Simulation summary

* zinc-blende GaP (space group F-43m), Hg on Ga's site, charge 0, spin 1/2, about Cs symmetry, nucleus: Hg with 4 P at 2.47 to 2.54 Å, part of the defect, 2.54 Å from the atom with the most spin: r2SCAN on HSE06 geometries (remark: probably depends on the cell's size; sensitive to the k-mesh; the isotropic part lacks core polarization) isotropic ¹⁹⁹Hg hyperfine coupling a -255 MHz, anisotropic ¹⁹⁹Hg hyperfine constant b (A∥ = a + 2b) 50.5 MHz
* cubic diamond (C), substitutional Hg impurity, charge -1, spin 1/2, about C3v symmetry, nucleus: Hg with 4 C at 1.92 to 1.96 Å, part of the defect, 1.96 Å from the atom with the most spin: DFT-HSE06 (remark: the isotropic part lacks core polarization) isotropic ¹⁹⁹Hg hyperfine coupling a -749 MHz, anisotropic ¹⁹⁹Hg hyperfine constant b (A∥ = a + 2b) 349 MHz